Simulation summary

## otherwise H-terminated Si(001)-2×1, band of the Si-Cl stretch of Cl bonded to Si (mixed with the antisymmetric Si-C stretch of C bonded to four Si; 2 modes per cell) at the reacting site after the step SiH2Cl2(g) → SiH2Cl* + Cl* (at the two atoms of one dimer (bare Si and bare C)), 2.4 nm² surface cell
DFT-PBEsol results
remark: not checked against measurements; the product may have lower forms; less sure, as it couples to atoms that were held; rough, from few k-points
I$_{IR}$ per cell (in-plane, x + y): 25 km/mol

## wurtzite GaN (space group P6$_3$mc), pair made of substitutional Ge on the Ga site and substitutional Fe on the Ga site, charge 0, spin 2, about C1 symmetry, nucleus: Ga with 4 N at 1.94 to 1.95 Å, 3.22 Å from the atom with the most spin
DD-PBE0 on HSE06 geometries results
remark: the isotropic part lacks core polarization
Fermi contact term for ⁶⁹Ga: 7.01 MHz
Ga-69 dipolar hyperfine constant A$_{dip}$ (A∥ = A$_{iso}$ + 2A_dip): 0.57 MHz

## Si diffusion along the Σ5 (001) twist grain boundary in bcc Mo
RPBE results
remark: the same calculation in r2SCAN missed its lab check
E(substitutional Si) − E(most stable Si state there): 0.00 eV
ΔE(Si_Mo–V_Mo) vs. the lowest-energy Si configuration there: 1.29 eV
energy penalty for Si as an interstitial or interstitialcy relative to its most stable state there: 1.01 eV

## reaction Zr(CH3CH(CH2)CH3)F3* → Zr(CH3C(CH2)CH3)F3* + H* on Al-terminated D023-ZrAl3(110)
RPBE//rev-vdW-DF2 results
remark: the barrier may be too low, as DFT didn't follow the whole path
activation energy from the adsorbed reactant: 0.41 eV

## Ta$_4$N$_5$ (space group I4/m), substitutional Fe on the Ta site
DFT (r2SCAN) results
remark: not checked against measurements
dissolution energy of Fe with elemental bulk Fe and Ta as reference states: 2.30 eV

## AlH(CH$_3$)Cl* → Al(CH$_3$)Cl* + H* on Al/Cu-terminated θ-CuAl$_2$(101)
harmonic transition-state theory on r2SCAN+rVV10//rev-vdW-DF2 results
remark: the same calculation in rev-vdW-DF2 missed its lab check on barriers
log10 of the rate constant of the forward reaction in s⁻¹ at 200 °C: 13.0
log10 of the rate constant of the forward reaction in s⁻¹ at 300 °C: 13.1
log10 of the rate constant of the forward reaction in s⁻¹ at 400 °C: 13.1
lg(k$_{rev}$/s⁻¹) at 300 °C, site-normalised, unit coverages: 10.0
log10 of the reactive sticking probability at 300 °C: 0.0

## Q³ α-cristobalite SiO$_2$(101) surface (4.9 SiOH nm⁻²), band of the Si-O stretch of OH bonded to Si (the lower in wavenumber of 2 such; 2 modes per cell) at the reacting site after the step O-Ru(C5H5)* + HCOOH → O-Ru(O2CH)* + CpH (earlier: RuCp2 binds at O-H and loses Cp as CpH), 1.6 nm² surface cell
rev-vdW-DF2 results
remark: the product may have lower forms
mean bond length ⟨r⟩ of the stretching bonds: 1.642 Å

## nucleophilic cleavage by F⁻ of the Si–N bond in the SiF$_3$-NHSiH$_3$ cluster model of Si3N4 in aqueous media, plus 4 explicit H2O, etchant conc. 1 M, proceeding associatively on a path other than the lowest found
ωB97M-V/SMD//B3LYP-D4 results
remark: this method missed its lab check; ωB97M-V's Si-N barriers are far below those from measured etch rates
ΔG‡ at 25 °C (maximum rise in G from the reactants or any prior minimum): 48.0 kJ mol⁻¹